We ran r2SCAN+rVV10 on MoF6 on an isolated h-BN monolayer (no support) (adsorbed without dissociation, 0.74/nm²) and found that its shortest adsorbate-surface Mo(ads)···B(surf) contact (non-bonded) is 3.93 Å and its maximum adsorption-induced Mo–F bond length change is 0.004 Å.